Calculated properties

When the (0001) surface of Cu3Sn in #194 (d_slab = 6.4 Å) is calculated with BLYP, the E_vac − EF is 4.0 eV.